First-principles data

crystal; symmetry; case; theory; result
ruthenium (Ru); P63/mmc, no. 194; atomic nitrogen adsorbed on the (0001) surface, N adsorbed in an hcp hollow at the close-packed B-type step ({111}-like microfacet) and coordinated to 2 terrace and 1 step-bottom Ru, one adsorbate per 8.1 Å of step, unreconstructed stepped (01-19) surface, alternating A- and B-type steps, average terrace width 10.5 Å; DFT (PBEsol); "Δz above the unrelaxed step-edge atoms -1.06 Å; in-plane offset Δx from the unrelaxed step edge in the step-down direction 2.42 Å; shortest nitrogen-ruthenium distance 1.91 Å"
copper (Cu); Fm-3m, no. 225; atomic chlorine adsorbed on the (111) surface, unreconstructed, with the B step (close-packed, with a triangular microfacet), on the vicinal (332) surface with terraces 11.7 Å wide, one Cl per 7.6 Å of step, with Cl at the step, bonded to 1 Cu of the step's edge and 1 Cu of the terrace; DFT (PBEsol); "Δz above the unrelaxed step-edge atoms 0.30 Å; in-plane offset Δx from the unrelaxed step edge in the step-down direction 2.22 Å; shortest chlorine-copper distance 2.25 Å"